DFT results

Task: estimate the scalar-relativistic ωB97M-V result for a pair of neutral I and Os atoms in vacuum (lowest state found, E(AB) − E(A) − E(B)) (remark: not checked against measurements; lacks spin-orbit coupling, which matters here).
Answer: E$_{int}$ at R = 2 Å 1.085 eV, E$_{int}$ at R = 2.2 Å -1.493 eV and E$_{int}$ at R = 2.4 Å -2.244 eV

Q: What does scalar-relativistic Hartree-Fock give for a pair of neutral Cs and Ir atoms in vacuum (lowest state found, E(AB) − E(A) − E(B)) (remark: not checked against measurements; lacks spin-orbit coupling, which matters here)?
A: The E$_{int}$ at R = 2 Å is 4.766 eV, the E$_{int}$ at R = 2.2 Å is 2.211 eV and the E$_{int}$ at R = 2.4 Å is 1.157 eV.

Q: What does scalar-relativistic PBE0 give for a pair of neutral Re and Au atoms in vacuum (lowest state found, E(AB) − E(A) − E(B)) (remark: not checked against measurements; lacks spin-orbit coupling, which matters here)?
A: The E$_{int}$ at R = 1.1 Å is 197.4 eV, the E$_{int}$ at R = 1.2 Å is 123.8 eV, the E$_{int}$ at R = 1.3 Å is 78.46 eV, the E$_{int}$ at R = 1.4 Å is 50.16 eV, the E$_{int}$ at R = 1.5 Å is 32.24 eV and the E$_{int}$ at R = 1.6 Å is 20.50 eV.

Task: estimate the scalar-relativistic r2SCAN result for a pair of neutral N and Ga atoms in vacuum (lowest state found, E(AB) − E(A) − E(B)) (remark: not checked against measurements).
Answer: E$_{int}$ at R = 0.9 Å 48.98 eV, E$_{int}$ at R = 1 Å 29.04 eV, E$_{int}$ at R = 1.1 Å 16.45 eV, E$_{int}$ at R = 1.2 Å 8.611 eV, E$_{int}$ at R = 1.3 Å 3.889 eV and E$_{int}$ at R = 1.4 Å 1.184 eV

Q: What does scalar-relativistic MP2 give for a pair of neutral Zr and La atoms in vacuum (lowest state found, E(AB) − E(A) − E(B)) (remark: not checked against measurements)?
A: The E$_{int}$ at R = 0.35 Å is 8571.1 eV, the E$_{int}$ at R = 0.4 Å is 5888.3 eV, the E$_{int}$ at R = 0.45 Å is 4231.0 eV, the E$_{int}$ at R = 0.5 Å is 3137.4 eV, the E$_{int}$ at R = 0.6 Å is 1794.0 eV and the E$_{int}$ at R = 0.7 Å is 1039.9 eV.

Task: estimate the scalar-relativistic Hartree-Fock result for a pair of neutral C and Ag atoms in vacuum (lowest state found, E(AB) − E(A) − E(B)) (remark: not checked against measurements).
Answer: E$_{int}$ at R = 1.6 Å 1.942 eV and E$_{int}$ at R = 1.8 Å -0.023 eV

Task: estimate the scalar-relativistic ωB97M-V result for a pair of neutral Zn and Xe atoms in vacuum (lowest state found, E(AB) − E(A) − E(B)) (remark: not checked against measurements).
Answer: E$_{int}$ at R = 2.2 Å 2.813 eV, E$_{int}$ at R = 2.4 Å 1.647 eV, E$_{int}$ at R = 2.6 Å 0.969 eV, E$_{int}$ at R = 2.8 Å 0.560 eV, E$_{int}$ at R = 3 Å 0.312 eV and E$_{int}$ at R = 3.25 Å 0.136 eV

Q: What does scalar-relativistic r2SCAN give for a pair of neutral Ge and Kr atoms in vacuum (lowest state found, E(AB) − E(A) − E(B)) (remark: not checked against measurements)?
A: The E$_{int}$ at R = 0.25 Å is 11649.1 eV, the E$_{int}$ at R = 0.3 Å is 7512.4 eV, the E$_{int}$ at R = 0.35 Å is 5019.8 eV, the E$_{int}$ at R = 0.4 Å is 3512.0 eV, the E$_{int}$ at R = 0.45 Å is 2508.3 eV and the E$_{int}$ at R = 0.5 Å is 1833.7 eV.

Q: What does scalar-relativistic LDA give for an isolated pair of neutral S and Rb atoms (lowest electronic state found, relative to the separate atoms) (remark: not checked against measurements)?
A: The E$_{int}$ at R = 0.5 Å is 1169.8 eV, the E$_{int}$ at R = 0.6 Å is 658.5 eV, the E$_{int}$ at R = 0.7 Å is 405.7 eV, the E$_{int}$ at R = 0.8 Å is 266.4 eV, the E$_{int}$ at R = 0.9 Å is 178.5 eV and the E$_{int}$ at R = 1 Å is 119.0 eV.

Q: What does scalar-relativistic MP2 give for a pair of neutral Kr and W atoms in vacuum (lowest state found, E(AB) − E(A) − E(B)) (remark: not checked against measurements)?
A: The E$_{int}$ at R = 0.6 Å is 1644.1 eV, the E$_{int}$ at R = 0.7 Å is 925.2 eV, the E$_{int}$ at R = 0.8 Å is 555.7 eV, the E$_{int}$ at R = 0.9 Å is 346.4 eV and the E$_{int}$ at R = 1 Å is 221.0 eV.

Task: estimate the scalar-relativistic CCSD(T) result for a pair of neutral Sn and Ba atoms in vacuum (lowest state found, E(AB) − E(A) − E(B)) (remark: not checked against measurements).
Answer: E$_{int}$ at R = 1.6 Å 34.30 eV, E$_{int}$ at R = 1.8 Å 16.57 eV, E$_{int}$ at R = 2 Å 7.657 eV, E$_{int}$ at R = 2.2 Å 3.237 eV, E$_{int}$ at R = 2.4 Å 1.122 eV and E$_{int}$ at R = 2.6 Å 0.142 eV

Q: What does scalar-relativistic MP2 give for a pair of neutral Be and Os atoms in vacuum (lowest state found, E(AB) − E(A) − E(B)) (remark: not checked against measurements)?
A: The E$_{int}$ at R = 0.15 Å is 8881.4 eV, the E$_{int}$ at R = 0.2 Å is 4889.1 eV, the E$_{int}$ at R = 0.25 Å is 2975.5 eV, the E$_{int}$ at R = 0.3 Å is 1945.9 eV, the E$_{int}$ at R = 0.35 Å is 1325.4 eV and the E$_{int}$ at R = 0.4 Å is 924.5 eV.

Task: estimate the scalar-relativistic r2SCAN result for a pair of neutral K and Pt atoms in vacuum (lowest state found, E(AB) − E(A) − E(B)) (remark: not checked against measurements).
Answer: E$_{int}$ at R = 0.7 Å 657.6 eV, E$_{int}$ at R = 0.8 Å 388.4 eV and E$_{int}$ at R = 0.9 Å 234.0 eV

Task: estimate the scalar-relativistic PBE0 result for an isolated pair of neutral Li and Ge atoms (lowest electronic state found, relative to the separate atoms) (remark: not checked against measurements).
Answer: E$_{int}$ at R = 1.3 Å 7.006 eV, E$_{int}$ at R = 1.4 Å 4.887 eV, E$_{int}$ at R = 1.5 Å 3.037 eV, E$_{int}$ at R = 1.6 Å 1.564 eV, E$_{int}$ at R = 1.8 Å -0.297 eV and E$_{int}$ at R = 2 Å -1.217 eV

Task: estimate the scalar-relativistic Hartree-Fock result for an isolated pair of neutral Be and Ca atoms (lowest electronic state found, relative to the separate atoms) (remark: not checked against measurements).
Answer: E$_{int}$ at R = 0.3 Å 859.1 eV, E$_{int}$ at R = 0.35 Å 598.7 eV, E$_{int}$ at R = 0.4 Å 431.4 eV, E$_{int}$ at R = 0.45 Å 321.5 eV, E$_{int}$ at R = 0.5 Å 247.4 eV and E$_{int}$ at R = 0.6 Å 157.2 eV

Task: estimate the scalar-relativistic MP2 result for an isolated pair of neutral Cd and Cs atoms (lowest electronic state found, relative to the separate atoms) (remark: not checked against measurements).
Answer: E$_{int}$ at R = 1 Å 303.5 eV, E$_{int}$ at R = 1.1 Å 195.2 eV, E$_{int}$ at R = 1.2 Å 128.3 eV, E$_{int}$ at R = 1.3 Å 86.27 eV, E$_{int}$ at R = 1.4 Å 59.23 eV and E$_{int}$ at R = 1.5 Å 41.36 eV

Q: What does scalar-relativistic CCSD(T) give for an isolated pair of neutral La and Tl atoms (lowest electronic state found, relative to the separate atoms) (remark: not checked against measurements; lacks spin-orbit coupling, which matters here)?
A: The E$_{int}$ at R = 2 Å is 7.868 eV, the E$_{int}$ at R = 2.2 Å is 3.183 eV, the E$_{int}$ at R = 2.4 Å is 0.918 eV, the E$_{int}$ at R = 2.6 Å is -0.267 eV and the E$_{int}$ at R = 2.8 Å is -0.909 eV.

Q: What does scalar-relativistic PBE0 give for a pair of neutral Cs and Au atoms in vacuum (lowest state found, E(AB) − E(A) − E(B)) (remark: not checked against measurements)?
A: The E$_{int}$ at R = 1.5 Å is 39.88 eV, the E$_{int}$ at R = 1.6 Å is 25.88 eV, the E$_{int}$ at R = 1.8 Å is 10.37 eV, the E$_{int}$ at R = 2 Å is 3.404 eV, the E$_{int}$ at R = 2.2 Å is 0.188 eV and the E$_{int}$ at R = 2.4 Å is -1.360 eV.

Task: estimate the scalar-relativistic Hartree-Fock result for a pair of neutral Sc and Bi atoms in vacuum (lowest state found, E(AB) − E(A) − E(B)) (remark: not checked against measurements; lacks spin-orbit coupling, which matters here).
Answer: E$_{int}$ at R = 1.1 Å 142.2 eV, E$_{int}$ at R = 1.2 Å 98.89 eV, E$_{int}$ at R = 1.3 Å 69.17 eV, E$_{int}$ at R = 1.4 Å 48.22 eV, E$_{int}$ at R = 1.5 Å 33.90 eV and E$_{int}$ at R = 1.6 Å 24.09 eV

Task: estimate the scalar-relativistic PBE0 result for a pair of neutral Ca and Lu atoms in vacuum (lowest state found, E(AB) − E(A) − E(B)) (remark: not checked against measurements).
Answer: E$_{int}$ at R = 0.3 Å 8142.6 eV, E$_{int}$ at R = 0.35 Å 5420.1 eV, E$_{int}$ at R = 0.4 Å 3723.1 eV, E$_{int}$ at R = 0.45 Å 2595.6 eV, E$_{int}$ at R = 0.5 Å 1847.7 eV and E$_{int}$ at R = 0.6 Å 1007.1 eV

Task: estimate the scalar-relativistic ωB97M-V result for a pair of neutral K and Ag atoms in vacuum (lowest state found, E(AB) − E(A) − E(B)) (remark: not checked against measurements).
Answer: E$_{int}$ at R = 1.2 Å 54.59 eV, E$_{int}$ at R = 1.3 Å 36.43 eV, E$_{int}$ at R = 1.4 Å 24.29 eV, E$_{int}$ at R = 1.5 Å 16.15 eV, E$_{int}$ at R = 1.6 Å 10.70 eV and E$_{int}$ at R = 1.8 Å 4.525 eV

Task: estimate the scalar-relativistic r2SCAN result for a pair of neutral V and Se atoms in vacuum (lowest state found, E(AB) − E(A) − E(B)) (remark: not checked against measurements).
Answer: E$_{int}$ at R = 0.25 Å 8355.6 eV, E$_{int}$ at R = 0.3 Å 5446.4 eV, E$_{int}$ at R = 0.35 Å 3764.5 eV, E$_{int}$ at R = 0.4 Å 2611.5 eV, E$_{int}$ at R = 0.45 Å 1817.0 eV and E$_{int}$ at R = 0.5 Å 1301.5 eV

Q: What does scalar-relativistic ωB97M-V give for a pair of neutral Br and Bi atoms in vacuum (lowest state found, E(AB) − E(A) − E(B)) (remark: not checked against measurements; lacks spin-orbit coupling, which matters here)?
A: The E$_{int}$ at R = 1.1 Å is 171.2 eV, the E$_{int}$ at R = 1.2 Å is 113.4 eV, the E$_{int}$ at R = 1.3 Å is 75.99 eV, the E$_{int}$ at R = 1.4 Å is 50.97 eV, the E$_{int}$ at R = 1.5 Å is 33.87 eV and the E$_{int}$ at R = 1.6 Å is 22.04 eV.

Task: estimate the scalar-relativistic LDA result for a pair of neutral I and W atoms in vacuum (lowest state found, E(AB) − E(A) − E(B)) (remark: not checked against measurements; lacks spin-orbit coupling, which matters here).
Answer: E$_{int}$ at R = 1.2 Å 129.7 eV, E$_{int}$ at R = 1.3 Å 85.96 eV, E$_{int}$ at R = 1.4 Å 57.06 eV, E$_{int}$ at R = 1.5 Å 36.69 eV, E$_{int}$ at R = 1.6 Å 23.11 eV and E$_{int}$ at R = 1.8 Å 7.447 eV

Q: What does scalar-relativistic LDA give for a pair of neutral B and Rh atoms in vacuum (lowest state found, E(AB) − E(A) − E(B)) (remark: not checked against measurements)?
A: The E$_{int}$ at R = 0.125 Å is 10297.7 eV, the E$_{int}$ at R = 0.15 Å is 7455.0 eV, the E$_{int}$ at R = 0.2 Å is 4392.6 eV, the E$_{int}$ at R = 0.25 Å is 2813.5 eV, the E$_{int}$ at R = 0.3 Å is 1855.2 eV and the E$_{int}$ at R = 0.35 Å is 1258.8 eV.

Task: estimate the scalar-relativistic Hartree-Fock result for a pair of neutral Cs and Tl atoms in vacuum (lowest state found, E(AB) − E(A) − E(B)) (remark: not checked against measurements).
Answer: E$_{int}$ at R = 0.9 Å 614.7 eV, E$_{int}$ at R = 1 Å 392.7 eV and E$_{int}$ at R = 1.1 Å 254.7 eV

Q: What does scalar-relativistic Hartree-Fock give for a pair of neutral Rb and Ba atoms in vacuum (lowest state found, E(AB) − E(A) − E(B)) (remark: not checked against measurements)?
A: The E$_{int}$ at R = 1.4 Å is 74.83 eV, the E$_{int}$ at R = 1.5 Å is 55.10 eV, the E$_{int}$ at R = 1.6 Å is 40.95 eV, the E$_{int}$ at R = 1.8 Å is 23.12 eV, the E$_{int}$ at R = 2 Å is 13.58 eV and the E$_{int}$ at R = 2.2 Å is 8.184 eV.

Task: estimate the scalar-relativistic CCSD(T) result for an isolated pair of neutral Na and Pt atoms (lowest electronic state found, relative to the separate atoms) (remark: not checked against measurements; less sure, as one determinant describes the pair poorly).
Answer: E$_{int}$ at R = 0.8 Å 254.3 eV

Task: estimate the scalar-relativistic PBE0 result for a pair of neutral Y and Au atoms in vacuum (lowest state found, E(AB) − E(A) − E(B)) (remark: not checked against measurements).
Answer: E$_{int}$ at R = 1.4 Å 40.57 eV, E$_{int}$ at R = 1.5 Å 25.77 eV, E$_{int}$ at R = 1.6 Å 16.09 eV, E$_{int}$ at R = 1.8 Å 5.454 eV, E$_{int}$ at R = 2 Å 0.466 eV and E$_{int}$ at R = 2.2 Å -1.787 eV

Task: estimate the scalar-relativistic PBE0 result for an isolated pair of neutral Be and Ta atoms (lowest electronic state found, relative to the separate atoms) (remark: not checked against measurements; lacks spin-orbit coupling, which matters here).
Answer: E$_{int}$ at R = 1.3 Å 9.799 eV, E$_{int}$ at R = 1.4 Å 6.451 eV, E$_{int}$ at R = 1.5 Å 4.190 eV, E$_{int}$ at R = 1.6 Å 2.661 eV, E$_{int}$ at R = 1.8 Å 0.687 eV and E$_{int}$ at R = 2 Å -0.706 eV

Task: estimate the scalar-relativistic MP2 result for a pair of neutral H and Ba atoms in vacuum (lowest state found, E(AB) − E(A) − E(B)) (remark: not checked against measurements; less sure, as one determinant describes the pair poorly).
Answer: E$_{int}$ at R = 0.15 Å 1921.3 eV, E$_{int}$ at R = 0.25 Å 746.8 eV and E$_{int}$ at R = 0.3 Å 503.6 eV

Task: estimate the scalar-relativistic r2SCAN result for a pair of neutral F and Ga atoms in vacuum (lowest state found, E(AB) − E(A) − E(B)) (remark: not checked against measurements).
Answer: E$_{int}$ at R = 1 Å 35.20 eV, E$_{int}$ at R = 1.1 Å 17.38 eV, E$_{int}$ at R = 1.2 Å 6.835 eV, E$_{int}$ at R = 1.3 Å 0.706 eV, E$_{int}$ at R = 1.4 Å -2.773 eV and E$_{int}$ at R = 1.5 Å -4.670 eV